F on O's site next to Hf on Al's site in theta-Al2O3 (C2/m) (in its lowest form at each charge) was studied in r2SCAN meta-GGA (remark: not checked against measurements), where its lowest eigenvalue of the elastic dipole tensor in charge state -2, with the Fermi level at the VBM (positive for lattice expansion) equals 16.3 eV, its elastic dipole P_mid (intermediate eigenvalue, positive for outward expansion of the crystal), charge -2, EF = VBM equals 23.8 eV and its elastic dipole tensor, max. principal value (q = -2, EF at VBM, > 0 for expansion) equals 25.8 eV.
Within DD-r2SCAN, a F–Sr defect pair (F_O–Sr_Hf) in ferroelectric orthorhombic HfO2 (most favourable atomic arrangement for each defect charge) (remark: not checked against measurements) is found to have a lowest eigenvalue of the elastic dipole tensor in charge state -3, with the Fermi level at the VBM (positive for lattice expansion) of 15.6 eV, an elastic dipole P_mid (intermediate eigenvalue, positive for outward expansion of the crystal), charge -3, EF = VBM of 22.2 eV and an elastic dipole tensor, max. principal value (q = -3, EF at VBM, > 0 for expansion) of 34.1 eV.